Calculated properties

## bare (110) face of RuAl, surface Ru atom (bonded to H, 6 Al and 4 Ru; level with the adsorbate-free surface's top heavy atom) beside reacted SiMe3(NHSiMe3) (split into C5H16NSi2 (on Ru) and CH3 (on Ru)), θ = 1.00 nm⁻²
PBEsol ΔSCF on r2SCAN+rVV10 geometries results
remark: its lab check passed, but had no case like this; other products may be lower
Ru 3d5/2 BE shift from the substrate signal: -0.14 eV